DFT results

r2SCAN+rVV10 with HSE06 band edges predicts that P6_3mc GaN (11-20) on top of R-3 ZnSnF6 (01-12) has a valence offset (film less substrate) of 2.53 eV and a conduction offset (film less substrate) of -0.594 eV. r2SCAN+rVV10 with HSE06 band edges predicts that F-43m BeTe (110) on top of Pbam PbZrO3 (100), coincidence cell 3 has a valence offset (film less substrate) of 1.18 eV and a conduction offset (film less substrate) of 0.0316 eV. r2SCAN+rVV10 with HSE06 band edges predicts that P6_3mc AlN (0001)B on top of Fm-3m HfO2 (111), coincidence cell 2 has a valence offset (film less substrate) of 0.587 eV and a conduction offset (film less substrate) of 0.799 eV. r2SCAN+rVV10 with HSE06 band edges predicts that R-3m BaTiF6(10-10) on Fm-3m SnTe(100) has a valence offset (film less substrate) of -6.35 eV and a conduction offset (film less substrate) of 0.0371 eV. r2SCAN+rVV10 with HSE06 band edges predicts that Pmn2_1 Cu2HgSiSe4 (010) on top of Cmcm AgCuS (100) has a valence offset (film less substrate) of -0.401 eV and a conduction offset (film less substrate) of -0.490 eV. r2SCAN+rVV10 with HSE06 band edges gives Pmc2_1 ScAlN2 (100) [wurtzite (11-20)] on top of I4_1/amd YPO4 (110) a valence offset (film less substrate) of 2.25 eV and a conduction offset (film less substrate) of -1.41 eV. r2SCAN+rVV10 with HSE06 band edges gives F-43m GaP (110) on top of F-43m GaAs (110) a valence offset (film less substrate) of -0.592 eV and a conduction offset (film less substrate) of 0.315 eV. r2SCAN+rVV10 with HSE06 band edges predicts that R-3m KSmS2 (10-14) on top of P4mm BaTiO3 (110), coincidence cell 2 (remark: 4f levels left out) has a valence offset (film less substrate) of 2.17 eV and a conduction offset (film less substrate) of 1.97 eV. r2SCAN+rVV10 with HSE06 band edges predicts that I41/amd TiO2(101) on Pnnm FeAs2(010) has a valence offset (film less substrate) of -2.23 eV and a conduction offset (film less substrate) of 0.0381 eV. r2SCAN+rVV10 with HSE06 band edges predicts that F-43m BeTe (110) on top of I4/mmm Ba2ZnN2 (101), coincidence cell 3 has a valence offset (film less substrate) of -1.46 eV and a conduction offset (film less substrate) of -0.264 eV. r2SCAN+rVV10 with HSE06 band edges gives P6_3mc CdSe (0001)A on top of Fm-3m Mg2Ge (111) a valence offset (film less substrate) of -1.35 eV and a conduction offset (film less substrate) of -0.314 eV. r2SCAN+rVV10 with HSE06 band edges gives F-43m CdSe (110) on top of Fm-3m SnTe (100), coincidence cell 2 a valence offset (film less substrate) of -1.37 eV and a conduction offset (film less substrate) of -0.235 eV.